Simulation summary

B5NP4 [R3m]; GFN1-xTB (tight binding); elastic modulus C44: 129.1 GPa; Hill-averaged Poisson ratio: 0.216; Vickers hardness predicted by an empirical model: 19.52 GPa; longitudinal acoustic velocity (polycrystalline average): 10.99 km s⁻¹; transverse wave speed cT in a polycrystalline solid: 6.614 km s⁻¹; ΘD (elastic): 985.7 K
Zn3Hg3Se2Te4 [P3m1]; PET-MAD-S 1.6 (machine-learned potential); elastic modulus C44: 16.61 GPa; Hill-averaged Poisson ratio: 0.327; longitudinal acoustic velocity (polycrystalline average): 3.171 km s⁻¹; transverse wave speed cT in a polycrystalline solid: 1.610 km s⁻¹; ΘD (elastic): 173.1 K